{"compound": "Y6FeSb2", "space_group": "P-62m", "method": "LDA", "electronic DOS in a window of about ±0.4 eV centered on the Fermi energy [states/eV per atom]": 1.105, "max. atomic spin moment m_s [μB]": 0.006}